Task: estimate the rev-vdW-DF2//r2SCAN+rVV10 result for the reaction Si2H6(g) → SiH3* + SiH3* (dissociative adsorption; SiH3 goes to the Si atom and SiH3 to the Sn atom) at the two atoms of one dimer (bare Si and bare Sn) on 2×1-reconstructed Si(001), otherwise H-terminated (in-plane supercell area 2.36 nm²) (remark: not checked against measurements; one fragment hasn't reached its own site; other bonds change too).
Answer: reaction energy (from the separated reactants to the product) -0.44 eV

Q: What does rev-vdW-DF2 give for the dissociation of adsorbed cyclo[C(CH2CH3)(SiI2)CHCHCHCH] into adsorbed EtCp and SiI2 on the Ru/Si-terminated (110) surface of CsCl-type RuSi (remark: not checked against measurements)?
A: The reaction energy (each species adsorbed separately) is 0.15 eV.

Q: What does optB88-vdW//rev-vdW-DF2 give for *MoO2F2 + *Al → *MoO2F + *AlF on Mo(110) (remark: this method puts whole depositions too far uphill)?
A: The reaction energy (each species adsorbed separately) is -0.93 eV.

Q: What does r2SCAN on r2SCAN+rVV10 geometries give for the reaction Ti-O + NH3 → Ti-NH2 + H-O of one molecule with one Ti-O bond in amorphous TiO2 network (one representative bond, d(Ti–O) = 1.92 Å, forming ∠Ti–O–Ti = 97° and 155°, attacked Ti bound to 6 O, leaving O to 3 Ti) (remark: the same calculation in r2SCAN+rVV10 missed its lab check on reaction energies; a learned potential made the glass; other bonds change too; the search is unsure in glasses with a metal; the attacked bond doesn't fully break)?
A: The reaction energy (from the free gas and the empty glass, negative if favourable) is 1.48 eV.